| Formula | System | Functional | a_iso(¹⁴N) [MHz] | ¹⁴N anisotropic hyperfine constant b (A∥ = a + 2b) [MHz] | ¹⁴N quadrupole coupling constant e²qQ/h [MHz] | Voronoi spin population of the atom [electrons] |
|---|---|---|---|---|---|---|
| beta-N4Si3 | Ti-vacancy pair (Ti_Si–V_N), charge 0, spin 1/2, on the N site with 3 Si at a mean 1.73 Å, about Cs symmetry, nucleus: N with 2 Si at 1.71 Å and 1 Ti at 2.00 Å, 2.0 Å from the atom with the most spin | DD-PBE0 on HSE06 geometries | -0.92 | 2.66 | -1.74 | 0.053 |